First-principles data

TM predicts that a Si-for-In substitution (next to 1 In and 3 Se) in In₂GaSe₃ (space group C2/m) (1 out of 12) (remark: doubtful: it includes the strain energy of another functional's geometry) has a substitution energy E_sub of 1.44 eV.

DFT (PBEsol) predicts that a Cu-for-Cr substitution in WMo₃CrC₅ (space group Amm2) (1 out of 5) has a substitution energy E_sub of 3.70 eV.

SG4 gives a Lu-for-Ti substitution in L12 TiIr₃ (1 out of 8) a substitution energy E_sub of 1.31 eV.

WC gives a S-for-Cl substitution in Rb₄AuI₂Cl (space group P2/m) (1 out of 4) (remark: doubtful: it includes the strain energy of another functional's geometry) a substitution energy E_sub of 3.42 eV.

r2SCAN meta-GGA predicts that a Mn-for-Ni substitution (site 1 of 4) in ordered TiNiGe₀.₇₅Si₁.₂₅ (space group Pm) (1 out of 8) has a substitution energy E_sub of 0.87 eV.

HSE06 hybrid DFT gives a Ga-for-Si substitution (site 2 of 2) in Ti₅Si₄ (space group P4₁2₁2) (1 out of 16) a substitution energy E_sub of 0.93 eV.

HSE06 hybrid DFT predicts that a Cl-for-S substitution in ordered GeS₀.₂₅Se₀.₇₅ (space group P2₁) (1 out of 4) (remark: doubtful: it includes the strain energy of another functional's geometry) has a substitution energy E_sub of 0.76 eV.

r2SCAN+rVV10 gives a Fe-for-Au substitution in delta-AuSn (1 out of 16) a substitution energy E_sub of 0.77 eV.

PET-OMat-S (machine-learned potential) gives a Si-for-Sb substitution in CaPtSb (space group Pnma) (1 out of 8) a substitution energy E_sub of 0.06 eV.

mBEEF predicts that Hg substituting for In in Cs2RbInI4 (space group P2/m) (1 in 4) (remark: doubtful: it includes the strain energy of another functional's geometry) has a substitution energy E_sub of 1.36 eV.

DFT (PBEsol) predicts that a Na-for-Cu substitution in 2H delafossite YCuO₂ (1 out of 8) has a substitution energy E_sub of -1.20 eV.

r2SCAN meta-GGA predicts that a Cd-for-Sn substitution (6-fold site) in CaSn₂ (space group R3̄m) (1 out of 16) has a substitution energy E_sub of 0.25 eV.